Simulation summary

When Fe3RuRh6 [P21/m] is calculated with r2SCAN meta-GGA, the magnetic moment is 0.0 μB per atom.
We ran r2SCAN meta-GGA on Ag3ZnIn [P-1] and found that its electrons per atom (filled shells, Ag 4d) is 9.8, its band centre from the Fermi level (filled shells, Ag 4d) is -5.26 eV, its electrons per atom (filled shells, Zn 3d) is 10, its band centre from the Fermi level (filled shells, Zn 3d) is -7.87 eV, its electrons per atom (filled shells, In 5s) is 1.4 and its band centre from the Fermi level (filled shells, In 5s) is -6.00 eV.
When CoO4S [I-4] is calculated with r2SCAN+U, the field gradient Vzz (Co) is 2.56 ×10²¹ V/m², the field gradient's asymmetry (Co) is 0.00, the quadrupole coupling size (Co) is 26.0 MHz, the highest NQR line (Co) is 5.57 MHz, the field gradient Vzz (S) is -0.36 ×10²¹ V/m² and the field gradient's asymmetry (S) is 0.00.
When InLi5O4 [P2/m] is calculated with r2SCAN shifted to the HSE06 gap, the onset of direct absorption at 1 per μm is 5.21 eV, the calculated onset above band gap is 0.22 eV, the onset of direct absorption at 10 per μm is 5.61 eV, the direct absorption at 589 nm is 0.00 per μm and the efficiency of an ideal solar cell 0.5 μm thick by direct absorption is 0.0 %.
We ran r2SCAN meta-GGA on Heusler AlCrFe2 and found that its electrons per atom (filled shells, Fe 3d) is 6.8, its band centre from the Fermi level (filled shells, Fe 3d) is -2.69 eV, its electrons per atom (filled shells, Cr 3d) is 5.2, its band centre from the Fermi level (filled shells, Cr 3d) is -2.14 eV, its electrons per atom (filled shells, Al 3p) is 2.7 and its band centre from the Fermi level (filled shells, Al 3p) is -3.65 eV.
We ran r2SCAN meta-GGA on CuIn3Rh4 [P4/mmm] and found that its states at the Fermi level is 0.41 per eV per atom.
When Li5O4Rh [P2/m] is calculated with r2SCAN meta-GGA, the volume is 8 Å³ per atom.
We ran HSE06 hybrid DFT on AlCCeO [R-3m] and found that its calculated least direct gap is 0.61 eV.
We ran r2SCAN meta-GGA on Co5Ni3 [I-4m2] and found that its magnetic moment is 1.4 μB per atom.
When C4H17N2O12P3Zn2 [Pc] is calculated with r2SCAN+rVV10, the electron effective mass is 0.94 electron masses.
When ScCoSb [P-62m] is calculated with r2SCAN meta-GGA, the volume is 18 Å³ per atom.
We ran r2SCAN meta-GGA on recoil-free γ-ray resonance absorption by ruthenium-99 in GaMg2RuSr [P4/mmm] and found that its isomer shift against Ru metal (Ru) is -0.27 mm/s, its quadrupole coupling (Ru) is -0.45 mm/s, its field gradient Vzz (Ru) is -5.83 ×10²¹ V/m² and its field gradient's asymmetry (Ru) is 0.00.
When FeNi3 [R-3m] is calculated with r2SCAN meta-GGA, the reflectance (450 nm) is 64 %, the reflectance (550 nm) is 66 %, the reflectance (633 nm) is 65 % and the reflectance (650 nm) is 66 %.
When Ba2LaSbO6 [C2/m] is calculated with r2SCAN meta-GGA, the quadrupole coupling size (La) is 13.6 MHz, the highest NQR line (La) is 2.74 MHz, the field gradient Vzz (Sb) is -0.28 ×10²¹ V/m², the field gradient's asymmetry (Sb) is 0.73, the quadrupole coupling size (Sb) is 3.62 MHz and the highest NQR line (Sb) is 1.00 MHz.
When CeY2NpO8 [Pmmm] is calculated with r2SCAN+U, the sizes of spin moments (with spin-orbit coupling, Np) is 1.06 μB and the net spin moment (with spin-orbit coupling) is 0.97 μB per formula unit.
When CaIn5Ga [P4/mmm] is calculated with r2SCAN meta-GGA, the permittivity at 633 nm (ε1) is -21 and the permittivity at 633 nm (ε2) is 23.